First-principles data

Formula  Space group  System  Functional  Remark  Result
Cl_O defect in a-In-Ga-Zn-O with a cation ratio of In:Ga:Zn = 1:3:2  -  -  HISS  a learned potential made the glass; not checked against measurements  standard deviation over sites of the Fermi level, counted upwards from the conduction band minimum, at which the ion takes two electrons and parts into a neutral O vacancy and a distant ion (charge +1) 0.30 eV
disilicon dinitride oxide  Cmc21  pair made of a P substitutional on Si and a B substitutional on Si, charge +1, spin 1/2, about C1 symmetry, nucleus: Si with 1 O at 1.60 Å and 3 N at 1.70 to 1.81 Å, 1.81 Å from the atom with the most spin  PBEsol on HSE06 geometries  not fully relaxed; the isotropic part lacks core polarization  Si-29 contact hyperfine constant 19.3 MHz; anisotropic HF interaction constant b for ²⁹Si (defined by A∥ = a + 2b) 0.15 MHz